Calculated properties

## RuAl2 (space group I4/mmm), Zr substituting for Ru, 1 in 9
PBEsol results
remark: doubtful: the moment doesn't fit the electron count, so bands are partly filled on this k-mesh
net magnetic moment of the simulation cell (spin only): 0.737 μ_B
maximum local spin moment: 0.241 μ_B

## CsCrSe2 (space group R-3m), Sb substituting for Se, 1 in 14
r²SCAN+rVV10 results
net magnetic moment of the simulation cell (spin only): 22 μ_B
maximum local spin moment: 3.211 μ_B

## KAuCl4 (space group P2_1/c), substitutional cobalt on the gold site (site 1 of 2), substituted fraction x = 1/4
PBEsol results
net magnetic moment of the simulation cell (spin only): 2 μ_B
maximum local spin moment: 1.612 μ_B

## Sn<sub>4</sub>PtS<sub>8</sub>Se<sub>2</sub> (space group P3m1, trigonal), Sb at the Sn position (SbSn) (site 2 of 4), 8.33% Sb
LDA results
remark: doubtful
net magnetic moment of the simulation cell (spin only): 0.011 μ_B
maximum local spin moment: 0.002 μ_B

## strontium pyrophosphate (Sr<sub>2</sub>P<sub>2</sub>O<sub>7</sub>) (space group C2/m, monoclinic), Sn at the P position (SnP), 25% Sn
PBEsol results
net magnetic moment of the simulation cell (spin only): 1 μ_B
maximum local spin moment: 0.158 μ_B

## Li<sub>2</sub>CoGeS<sub>4</sub> (space group Pc, monoclinic), Fe at the Co position (FeCo), 1 in 4
PBEsol results
net magnetic moment of the simulation cell (spin only): 13 μ_B
maximum local spin moment: 3.155 μ_B

## wurtzite InP (space group P63mc), Nb substituting for In, 1 in 18
r2SCAN results
net magnetic moment of the simulation cell (spin only): 2 μ_B
maximum local spin moment: 1.166 μ_B

## HgGaTeI, Zn at the Ga position (ZnGa) in a sheet, 1 in 9
PBEsol results
remark: doubtful
net magnetic moment of the simulation cell (spin only): 0.500 μ_B
maximum local spin moment: 0.056 μ_B

## strontium metatantalate (SrTa<sub>2</sub>O<sub>6</sub>) (space group P4/mmm, tetragonal), neutral vacant Ta site (VTa), 36-atom cell
HLE16 results
net magnetic moment of the simulation cell (spin only): 1 μ_B
maximum local spin moment: 0.347 μ_B

## CaMgGe (space group P4/nmm, tetragonal), As at the Ge position (AsGe), 1 in 8
HSE06 results
remark: doubtful: a missing or small moment may come from starting with too little spin, or none
net magnetic moment of the simulation cell (spin only): 0.000 μ_B
maximum local spin moment: 0.000 μ_B

## γ-magnesium orthogermanate, P at the O position (PO), 1 in 32
LDA results
net magnetic moment of the simulation cell (spin only): 1 μ_B
maximum local spin moment: 0.805 μ_B

## Ga<sub>4</sub>Al<sub>3</sub>As<sub>6</sub>Sb (space group Cm, monoclinic), neutral As-on-Al antisite (AsAl) (site 1 of 3), 56-atom cell
PBEsol results
remark: doubtful
net magnetic moment of the simulation cell (spin only): 0.133 μ_B
maximum local spin moment: 0.014 μ_B

## double perovskite Rb<sub>2</sub>NaInF<sub>6</sub>, Mg at the Na position (MgNa), 1 in 4
HSE06 results
remark: doubtful
net magnetic moment of the simulation cell (spin only): 0.000 μ_B
maximum local spin moment: 0.000 μ_B

## InGaAl4Sb6 (space group Pm), neutral Ga vacancy, 48-atom cell
r²SCAN+rVV10 results
remark: doubtful
net magnetic moment of the simulation cell (spin only): 0.250 μ_B
maximum local spin moment: 0.056 μ_B

## Bi<sub>4</sub>Ta<sub>2</sub>O<sub>11</sub> (space group P-1, triclinic), P at the O position (PO) (site 4 of 11), 1 in 22
r2SCAN results
net magnetic moment of the simulation cell (spin only): 1 μ_B
maximum local spin moment: 0.466 μ_B

## BeCd<sub>3</sub>O<sub>4</sub> (space group Pmn2<sub>1</sub>, orthorhombic), Cu at the Cd position (CuCd) (site 2 of 2), 1 in 12
PBEsol+SOC results
net magnetic moment of the simulation cell (spin only): 1.008 μ_B
maximum local spin moment: 0.565 μ_B
maximum absolute m<sub>orb</sub> over all atomic sites: 0.156 μ_B

## Mg<sub>3</sub>Se<sub>2</sub>Te (space group Cc, monoclinic), Sb at the Se position (SbSe) (site 1 of 2), 1 in 16
LDA+SOC results
net magnetic moment of the simulation cell (spin only): 0.940 μ_B
maximum local spin moment: 0.208 μ_B
maximum absolute m<sub>orb</sub> over all atomic sites: 0.079 μ_B

## brownmillerite dicalcium aluminate, Ti at the Al position (TiAl) (4-fold site), 1 in 8
PBEsol results
net magnetic moment of the simulation cell (spin only): 1 μ_B
maximum local spin moment: 0.527 μ_B

## Cd<sub>7</sub>Se<sub>3</sub>Te<sub>4</sub> (space group R3m, rhombohedral), As at the Te position (AsTe) (site 1 of 4), 1 in 12
r2SCAN results
remark: doubtful
net magnetic moment of the simulation cell (spin only): 0.486 μ_B
maximum local spin moment: 0.082 μ_B

## Ga<sub>7</sub>Te<sub>10</sub> (space group R32, rhombohedral), vanadium at the Te position (site 4 of 5), 1 in 20
r2SCAN results
net magnetic moment of the simulation cell (spin only): 3 μ_B
maximum local spin moment: 2.432 μ_B

## thortveitite-type scandium pyrogermanate (space group C2/m, monoclinic), Nb at the Ge position (NbGe), 1 in 6
optB88-vdW results
net magnetic moment of the simulation cell (spin only): 1 μ_B
maximum local spin moment: 0.541 μ_B

## YInSnBr<sub>6</sub> (space group P312, trigonal), neutral vacant Br site (VBr), 27-atom cell
PBEsol results
net magnetic moment of the simulation cell (spin only): 1 μ_B
maximum local spin moment: 0.274 μ_B

## Tl<sub>2</sub>MnSnCl<sub>6</sub> (space group R-3, rhombohedral), In at the Mn position (InMn), 1 in 4
r²SCAN+rVV10 results
remark: not the ground state; doubtful: the moment doesn't fit the electron count, so bands are partly filled on this k-mesh
net magnetic moment of the simulation cell (spin only): 15 μ_B
maximum local spin moment: 4.500 μ_B

## In<sub>7</sub>PAs<sub>4</sub>Sb<sub>2</sub> (space group R3m, rhombohedral), neutral vacant In site (VIn) (site 1 of 7), 42-atom cell
HSE06 results
remark: doubtful
net magnetic moment of the simulation cell (spin only): 0.500 μ_B
maximum local spin moment: 0.100 μ_B